Calculated properties

Formula; Symmetry; Theory; Absorption cross section per unit volume of a small sphere in water from 400 to 700 nm [μm²/μm³]; Absorption cross section per unit volume of a small sphere in water from 700 to 1350 nm [μm²/μm³]
FePt2Cu; R-3m; r²SCAN; 15; 3.5
Ag2Zn2F7; Fd-3m; r²SCAN; 5.6; 1.7
As8Te3; R-3m; r2SCAN+rVV10; 6.8; 2.2
Ti2MoP2; P4/mbm; r²SCAN; 16; 4.4
BaZnAl2; R3m; r²SCAN; 13; 7.2
NbPd2Se3; P2_1/m; r2SCAN+rVV10; 11; 5.8
VNi6Zn5; Cmmm; r²SCAN; 15; 3.9
Zr6CoBi2; P-62m; r²SCAN; 14; 4.7
CaIr6Ge3Si; P-6m2; r²SCAN; 13; 4.7
Ca3Pd2Pt7; R-3m; r²SCAN; 18; 4.0
Ca2CuAuN; P2_1/m; r²SCAN; 18; 8.7
ZrCuP; P-6m2; r²SCAN; 15; 5.2
La8Zn2Ge; C2/m; r²SCAN; 16; 3.8
Sc2Fe3Ir; P6_3/mmc; r²SCAN; 14; 3.8
HfTi3N4; Cmmm; r²SCAN; 49; 1.6
Hf2Ni3Al; P6_3/mmc; r²SCAN; 13; 5.0
La2NiAu3Sn4; P-4m2; r²SCAN; 17; 5.9
Sc3AgAl3Sn2; P-62m; r²SCAN; 13; 4.2
Li3Ac2InPb4; P-4m2; r²SCAN; 11; 6.0
Ag2CuIn; I-4m2; r²SCAN; 21; 1.8
TaRuPtCu; F-43m; r²SCAN; 9.2; 3.5
VRhIr2; Ama2; r²SCAN; 5.3; 2.2
CaPd3Bi2; C2/m; r²SCAN; 20; 6.4
Ni6Sb2P; P-62m; r²SCAN; 19; 5.1
Y2AuSn; Amm2; r²SCAN; 21; 6.0
Sc2AgIn; P4/mmm; r²SCAN; 20; 7.5
CaLaAg3; Cmcm; r²SCAN; 41; 4.5
Mg3Sn4; R-3m; r²SCAN; 20; 0.64
HfZr2Zn; P4/mmm; r²SCAN; 16; 4.4
LaAlSi; P-6m2; r²SCAN; 17; 4.6
La3Ni3Zn; Cmcm; r²SCAN; 14; 4.7
Ba2Sr3Al9; R-3m; r²SCAN; 14; 5.3